Computed values

formula & space group & functional & shear modulus (Hill average) [GPa] & Young's modulus (Hill average) [GPa] & elastic constant C11 [GPa] & elastic constant C12 [GPa] & elastic constant C13 [GPa] & elastic constant C33 [GPa] \\
\hline
Ga4TeSeS2 & P3m1 & PET-MAD-S 1.6+D3(BJ) (machine-learned potential) & 20.69 & 51.28 & 97.50 & 25.67 & 10.87 & 39.12 \\